Computed values

When VCa3N3 (Cmcm, no. 63) is calculated with SCAN+rVV10 (remark: doubtful: it includes the strain energy of another functional's geometry), the heat of formation is -1.33 eV per atom.
We ran PET-MAD-S 1.6 (machine-learned potential) on SnAl2GaLa2 (P-6m2, no. 187) (P-6m2 ordering, 62% unlike pairs) and found that its heat of formation is -0.70 eV per atom.
We ran SevenNet-l3i5 (machine-learned potential) on ZnSnO3 (R32) and found that its heat of formation is -1.50 eV per atom.
We ran rev-vdW-DF2 on SnWHfS6 (R-3, no. 148) and found that its heat of formation is -0.87 eV per atom.
We ran DFT-PBEsol on CrMo3C2N2 (P3m1) and found that its heat of formation is -0.38 eV per atom.
We ran PET-OMat-S (machine-learned potential) on Pt9MnSc2 (I4/mmm, no. 139) (I4/mmm ordering, 56% unlike pairs) and found that its heat of formation is -0.81 eV per atom.
When Cu2Fe3Pt3 (Cmmm, no. 65) is calculated with DFT-r2SCAN, the heat of formation is -0.21 eV per atom.
When Al2SSeTe (P1, no. 1) (P1 ordering, 62% unlike pairs) is calculated with DFT-r2SCAN, the heat of formation is -0.90 eV per atom.
When C6H8In2O4 (P-1, no. 2) is calculated with HSE06+D3(BJ) (remark: doubtful: it includes the strain energy of another functional's geometry), the heat of formation is -0.48 eV per atom.
We ran DFT-r2SCAN on Ti4HfSiN2 (P-6m2) and found that its heat of formation is -1.17 eV per atom.
We ran SOGGA on Y2PrMg5 (I4/mmm, no. 139) (remark: doubtful: it includes the strain energy of another functional's geometry) and found that its heat of formation is -0.03 eV per atom.
We ran RPA@r2SCAN on In2CaAs (P4/mmm, no. 123) and found that its heat of formation is -0.44 eV per atom.
We ran MACE-MPA-0 (machine-learned potential) on TiWS2Se2 (P3m1, no. 156) (remark: doubtful: it includes the strain energy of another functional's geometry) and found that its heat of formation is -0.80 eV per atom.
When VMgI4 (P2/m, no. 10) is calculated with rev-vdW-DF2, the heat of formation is -1.06 eV per atom.
We ran DFT-PBEsol on Ti2SiGeO8 (I-4m2) and found that its heat of formation is -2.61 eV per atom.
When CaSnO3 (I4/mcm) is calculated with DFT-r2SCAN, the heat of formation is -2.47 eV per atom.
We ran DFT (LDA) on Cs2InCl5 (P4/mmm) (remark: doubtful: it includes the strain energy of another functional's geometry) and found that its heat of formation is -1.82 eV per atom.
We ran DFT (LDA) on Hg3Pb3S4Te2 (P3m1, no. 156) (remark: doubtful: it includes the strain energy of another functional's geometry) and found that its heat of formation is -0.19 eV per atom.
We ran PBEsol+SOC on ZrMoN2 (P-6m2, no. 187) (remark: doubtful: it includes the strain energy of another functional's geometry) and found that its heat of formation is -1.03 eV per atom.
We ran HSE06+D3(BJ) on W2HfS8 (P-3m1, no. 164) (remark: doubtful: it includes the strain energy of another functional's geometry) and found that its heat of formation is -0.54 eV per atom.
We ran PET-OMat-S (machine-learned potential) on AlCoNbLi (F-43m, no. 216) and found that its heat of formation is -0.34 eV per atom.
We ran MACE-MPA-0+D3(BJ) (machine-learned potential) on LiHg2InS4 (Pmn21) and found that its heat of formation is -0.62 eV per atom.
We ran DFT-HSE06 on HgPb3Se4 (P4/mmm, no. 123) (remark: doubtful: it includes the strain energy of another functional's geometry) and found that its heat of formation is -0.46 eV per atom.
We ran PET-OMAD-S (machine-learned potential) on BiScS2 (C2/c, no. 15) and found that its heat of formation is -1.29 eV per atom.